Simulation summary

interstitially incorporated Rh in amorphous MoN, seeded in the largest open-volume sites and relaxed, site-averaged by DFT (r2SCAN) (remark: a learned potential made the glass) → Bader charge of Rh at its equilibrium site -0.03 e, atoms-in-molecules (AIM) volume of Rh at its stable site 15.5 Å3, magnetic moment of Rh at its equilibrium site 0.0 μB, separation of the rhodium atom from its closest neighbor in the relaxed state 2.06 Å
NH$_{2}$/H-terminated Si(100)-(2×1) (one of each per dimer, all NH$_{2}$ on the same side of the dimer row), band of the Hf-Cl stretch of Cl bonded to Hf (mixed with the motion of the slab's own bonds; the higher in wavenumber of 2 such; one mode per cell) at the reacting site after the step N-H* + HfCl4 → N-HfCl3* + HCl, A$_{cell}$ = 1.2 nm² by DFT (PBEsol) (remark: the product may have lower forms) → bond length averaged over the stretching bonds 2.320 Å
HfO$_{2}$ in the tetragonal P42/nmc structure with In replacing 6.25% of the cations, charge-balanced by vacancies on 1.56% of the O sites, film constrained in plane to the (111) net of the polar phase, biaxially strained by +2%, own lowest-energy orientation, alloy modeled by one Hf$_{30}$In$_{2}$O$_{63}$ SQS by r2SCAN+rVV10 (remark: not checked against measurements; the tetragonal cell is distorted, and is tetragonal only on average) → calculated VBM–CBM gap (counting any defect levels) 4.23 eV
reaction Ru(Cp)* → Ru(cyclo[CCHCHCHCH])* + H* on Al-terminated RuAl(100) by rev-vdW-DF2 (remark: this method puts whole depositions too far uphill) → reaction energy for separately adsorbed reactants and products 1.01 eV
bare Cu(111), reaction [C2H4]H* + RuO4 → [C2H4]ORuO2(OH)* at a full inhibitor layer of iodoethane (bound by EtI → C2H5* + I*; 2.7 per nm²), 1.48 nm² cell, gas at 10 Pa by transition-state theory on r2SCAN+rVV10 (remark: not checked against measurements; an upper limit; with estimated vibrations) → log10 of the reactive sticking probability at 250 °C 0.0
Cl_Sc substitution at the Σ5 (310)[001] STGB in Cu3Au-type Al$_{3}$Sc, 0.95 solute atoms/nm² by PBEsol + Landauer transport (remark: the same calculation in r2SCAN missed its lab check on pure metals' clean boundaries; may not be converged) → added area-specific resistance vs. the undoped boundary 0.2 fΩ m², area-normalized resistance 1.96 fΩ m², ⟨R⟩, average electron reflection probability 53.2 %, Landauer G/A 0.2721 ×10¹⁵ S/m²
amorphous indium gallium zinc oxide with an atomic ratio of In:Ga:Zn = 1:4:1, Zn atom (neighbours O at 1.91, 1.99 and 2.03 Å; H at 1.72 Å; nearest metal Ga at 3.12 Å; 1.72 Å from the defect) at an O vacancy holding one H (charge +1; as H on metal; the missing O was bonded to 1 In and 2 Ga; nearest metals Zn at 2.0 Å, In at 2.3 Å, Ga at 2.7 Å, Ga at 3.1 Å and Ga at 3.4 Å) by HSE06 on r2SCAN geometries (remark: such values missed their lab check; a learned potential made the glass; includes a lasting rearrangement of the glass; the sign means little, as η is near 1) → zinc-67 quadrupolar coupling C_Q -16.0 MHz, η (EFG) 0.91
a-HfO$_{2}$ (6.7 OH/nm²), reaction OH* + BuSH → SBu* + H2O (BuSH = butanethiol), slab cell with a surface area of 1.19 nm² by r2SCAN+rVV10 (remark: one patch of a glass that a learned potential made) → newly formed Hf-S bond length in the product 2.63 Å